crystal & system & theory & HOMO energy level (E$_{HOMO}$) [eV] & lowest unoccupied molecular orbital (LUMO) energy (state may be diffuse) [eV] & implicit solvation energy [kJ/mol] & electric dipole moment μ (centre-of-mass origin) [D] \\
\hline
NCS⁻(aq) & singlet; ligand, in any protonation state: thiocyanate & ωB97M-V/SMD//B3LYP-D4 with no outer waters & -8.146 & 1.090 & -224.2 & 2.58 \\